First-principles data

TaRu8 (#139), +0.5% uniaxial strain parallel to [001]
functional: PBEsol
mean atomic volume: 14 Å^3/atom

XeC2O4F2 (#12)
functional: v2-sregTM
remark: doubtful
directionally averaged hole effective mass (harmonic mean): 5.488 mₑ

Th2ZrO6 (#164)
functional: PBEsol
mean atomic volume: 13 Å^3/atom

Y2SiCrO8 (#82), under an applied pressure of 6 GPa
functional: mTASK
threshold energy for strong absorption (10 per micrometer): 2.320 eV
reflectance R at λ = 589 nm: 16.96 %
n at 589 nm: 2.364
k (589 nm): 0.266
n at 193 nm: 1.929
k (193 nm): 0.553

Be2Si2BiAs3 (C2)
functional: PBEsol+D3(BJ)
remark: doubtful: it includes the strain energy of another functional's geometry
E_form: 0.0 eV/atom

TiW2CrN4 (P3m1), -3.6% biaxial strain in the (0001) plane, other dimensions held
functional: optPBE-vdW
electronic density of states near the Fermi level (within about 0.4 eV): 0.476 states/eV per atom

C6H4S4 (P21/c), at 1.5 GPa
functional: HISS
average electron effective mass: 1.13 mₑ

MnPtNi2 (#123), lattice fixed to that of MnPtPd2
functional: HSE03
electronic density of states near the Fermi level (within about 0.2 eV): 0.335 states/eV per atom
spin polarization ratio near the Fermi energy: -16.71 %
maximum spin magnetic moment on a single atom: 4.374 μB

La4YZr3Bi2Sb2 (C2)
functional: PBEsol
mean atomic volume: 28 Å^3/atom

TaMoAsBi (#44)
functional: PBEsol
electronic density of states near the Fermi level (within about 0.2 eV): 0.836 states/eV per atom
mean Fermi speed: 3.326 10⁵ m/s

Mn3AuN (P-4m2), -3% biaxial strain in the (110) plane
functional: PBEsol
calculated band gap: 0.0 eV

Hf2Pt2GaBi (#115)
functional: HSE06
calculated minimum direct energy gap: 1.007 eV

Sr4N4ClF (#5), lattice fixed to that of Ba4N4ClF
functional: r2SCAN
mean nearest-neighbour (NN) spacing: 2.086 angstrom
mean radius of the first coordination shell around the strontium site: 2.857 angstrom

Rb4IrS4 (#12)
functional: MACE-MPA-0 (machine-learned potential)
remark: not the ground state; without LO-TO splitting
highest phonon wavenumber at q = 0 (without LO–TO splitting): 351 cm^-1

LaLi3Al2 (#191), +1% uniaxial strain parallel to [11-20]
functional: PBEsol
remark: doubtful: the cells may differ in a second way, such as a distortion that only some of them made, so their differences needn't come from the stated change
electronic density of states near the Fermi level (within about 0.2 eV): 0.715 states/eV per atom

FeCoAl2 (P4/mmm)
functional: PBEsol
mean atomic volume: 11 Å^3/atom